Computed values

r2SCAN meta-GGA gives SrCa3Cu4 (11-20) in #156 (8.3 Å film) a theoretical VBM–CBM gap of 0.0 eV.
MACE-MPA-0 (machine-learned potential) predicts that Nb5Co in #65 has a shear modulus (VRH average) of 44.83 GPa, an aggregate Young's modulus Y (VRH) of 124.9 GPa, a Poisson's ratio (Voigt–Reuss–Hill average) of 0.393, an aggregate compressional wave velocity VP of 5.449 km s⁻¹, a transverse elastic wave velocity in the polycrystal of 2.288 km s⁻¹ and a θD from the mean sound velocity of 300.1 K.
DFT (PBEsol) predicts that Sr2ScBiO6 in #148 has an average volume per atom of 14 Å^3/atom.
r2SCAN meta-GGA gives a neutral Ni monovacancy (site 3 of 5) in PtNi5GeSi5 in #6 (24-atom cell, from the pure elements) a ΔEf of 1.6 eV.
optPBE-vdW predicts that substitutional Li on the Pd site (site 1 of 5) in Pd7Ag5 in #25 (1 in 21) (remark: doubtful: it includes the strain energy of another functional's geometry) has a substitution energy E_sub of -0.9 eV.
rSCAN predicts that neutral interstitial C in Ba3Rh2BiO9 in #164 (30-atom cell, from the pure elements) (remark: doubtful: it includes the strain energy of another functional's geometry) has a ΔEf of -0.5 eV.
optB88-vdW gives substitutional Ni on the vanadium site in HfV2H4 in #88 (25% Ni) a density of states within about 0.4 eV of the Fermi energy of 0.469 states/eV per atom.
mBEEF gives substitutional Bi on the Sb site (site 2 of 2) in B5P2AsSb2 in #160 (1 in 6) (remark: doubtful: it includes the strain energy of another functional's geometry) a substitution energy E_sub of 1.3 eV.
DFT (PBEsol) gives a slab cut parallel to the (001) plane of WCr2 (about 13 Å thick, with V for the outermost Cr) a magnetic moment of 0.3 μ_B/atom.
AM05 gives In3Al2GaSb6 in #157 (remark: doubtful: it includes the strain energy of another functional's geometry) a mixing enthalpy with respect to P3m1 InGaSb2 and P3m1 InAlSb2 of 1.604 meV per atom.
r2SCAN meta-GGA predicts that Ba2TaN3 in #15 has an average volume per atom of 20 Å^3/atom.
PET-MAD-S 1.6 (machine-learned potential) gives Au2GeSb in #59 an average volume per atom of 22 Å^3/atom.
DFT (PBEsol) predicts that substitutional Si on the Ru site in Ru2Al3 in #139 (1 in 10) has a density of states within about 0.4 eV of the Fermi energy of 0.315 states/eV per atom.
MACE-MPA-0 (machine-learned potential) gives TaCu2Co3Al3 in #38 a shear modulus (VRH average) of 53.40 GPa, an aggregate Young's modulus Y (VRH) of 142.6 GPa, a highest zone-center phonon frequency of the computed cell of 338.0 cm⁻¹, a Poisson's ratio (Voigt–Reuss–Hill average) of 0.335, an aggregate compressional wave velocity VP of 5.174 km s⁻¹ and a transverse elastic wave velocity in the polycrystal of 2.578 km s⁻¹.
r2SCAN+D3(BJ) predicts that H6SeSBr2 in #160 (remark: doubtful: it relaxed to a cell whose proportions differ from the given one's by over 8%) has a ΔHf of -0.3 eV atom⁻¹.
r2SCAN+rVV10 predicts that Zr8N2O (010) in #12 (3.8 Å film) has a theoretical VBM–CBM gap of 0.0 eV.
WC gives the (10-10) surface of CsMo3S3 in P63/m (8.0 Å film) a workfunction of 2.6 eV.
HSE06 hybrid DFT predicts that Ti2V3Fe in #166 has a density of states within about 0.4 eV of the Fermi energy of 0.657 states/eV per atom.
HLE17 predicts that the (010) surface of Al2B3As3Sb2 in Imm2 (3.7 Å film) (remark: doubtful: the cells may differ in a second way, such as a distortion that only some of them made, so their differences needn't come from the stated change) has a workfunction of 5.8 eV.
r2SCAN meta-GGA predicts that SrMg4Ga2 (100) in #65 (4.5 Å film) has an average nearest-neighbor distance of 2.711 Å, a film thickness (nucleus to nucleus) of 3.003 Å and a shortest interatomic distance of 2.496 Å.
r2SCAN meta-GGA gives a slab cut parallel to the (110) plane of FeCoZn (about 10 Å thick, with Ir for the outermost Co) a workfunction of 5.1 eV.
r2SCAN meta-GGA predicts that the (11-20) surface of Au2AgInSb in P3m1 (4.3 Å film) (remark: doubtful) has a workfunction of 4.4 eV.
r2SCAN meta-GGA gives the (100) surface of TaVGe in P4/nmm (8.9 Å film) an average nearest-neighbor distance of 2.556 Å, a film thickness (nucleus to nucleus) of 7.563 Å and a shortest interatomic distance of 2.485 Å.
r2SCAN meta-GGA gives substitutional Ca on the Mg site (site 2 of 2) in Mg2SnSiAs4 in #82 (1 in 10) a substitution energy E_sub of -0.5 eV.